r2SCAN+rVV10 predicts that monoclinic hafnium tungstate in C2/c, monoclinic has a shear modulus of 54 GPa and a Young's modulus of 142 GPa.
r²SCAN gives Tl2PtF6 in P-3m1 a net moment of 0.0 μB per atom.
r²SCAN predicts that orthorhombic Hg1 S2 Sc4 in Cmcm, orthorhombic has a bulk modulus of 91 GPa.
r²SCAN gives the (111) surface of Sr2YTaO6 in P21/c a surface energy of 1.3 J/m².